## ordered CuIn₀.₅Ga₀.₅O₂ [P3̄m1, No. 164]
DFT-PBEsol results
calculated band gap E_g: 0.46 eV

## anduoite (ruthenium diarsenide), neutral arsenic vacancy (V_As), 24 atoms per supercell
DFT-r2SCAN results
mean outward relaxation of the nearest neighbours around the defect: 0.175 Å
maximum host-atom displacement: 0.298 Å

## Si₂CGe [R3m, No. 160], neutral carbon vacancy (V_C), 28 atoms per supercell
GFN1-xTB (tight binding) results
DOS within ~0.4 eV of E_F: 0.257 states/eV per atom

## ordered Na₀.₅Li₀.₅TaO₃ [R3, No. 146]
MACE-MPA-0 (machine-learned potential) results
c44: 19.71 GPa
ω_max(Γ) of the simulation cell: 791.8 cm^-1
ν (Hill average): 0.281
polycrystalline longitudinal sound velocity: 4.298 km/s
polycrystalline shear wave velocity: 2.372 km/s
Debye temperature from elastic constants: 338.8 K

## C49 TiSi2 [Cmcm], neutral Ti vacancy, 30-atom cell
DFT-r2SCAN results
DOS within ~0.4 eV of E_F: 0.265 states/eV per atom

## Sc₉B₃In₂Sn [P3̄m1, No. 164]
DFT (LDA) results
calculated band gap E_g: 0.00 eV

## HfTaC₂ [P4/mmm, No. 123]
MACE-MPA-0 (machine-learned potential) results
softest optical mode frequency at q = 0 (negative if unstable): 140.0 cm^-1

## TaMoCo₃Ni₃ [Amm2, No. 38]
DFT-PBEsol results
a: 4.093 Å
lattice parameter b: 5.079 Å
c lattice constant: 8.803 Å

## 2H-carborundum (101̄0), d_slab = 8.0 Å, hydrogen termination
DFT-PBE results
remark: doubtful: it includes the strain energy of another functional's geometry
surface energy referenced to the bulk and molecular H₂: -0.069 J/m^2

## antimony(III) sulfide [Pnma, No. 62], sheet, layer count 2
PBE+D3(BJ) results
E_vac − E_CBM: 4.13 eV

## ordered Ga₀.₆Al₀.₄As₀.₈Sb₀.₂ [Imm2, No. 44]
DFT-r2SCAN results
CBM effective mass: 0.07 m_e

## Si₂P₂O (010) [Cmc2₁, No. 36], 6.4 Å thick film
SevenNet-0 (machine-learned potential) results
surface energy per unit area: 0.30 J/m^2